DFT results

According to r2SCAN, Sr2CaAg2 (P4/mbm) has a width of hyperbolic range of 0.00 eV and a mean interband ε2 from 800 to 2500 nm of 39.
According to r2SCAN, LiPd2Tl (I4/mmm) has a width of hyperbolic range of 0.00 eV and a mean interband ε2 from 800 to 2500 nm of 19.
At the r2SCAN level, YAu (Cmcm) shows a width of hyperbolic range of 0.00 eV and a mean interband ε2 from 800 to 2500 nm of 42.
According to r2SCAN, Pd3Zn5 (Cmmm) has a width of hyperbolic range of 0.00 eV and a mean interband ε2 from 800 to 2500 nm of 29.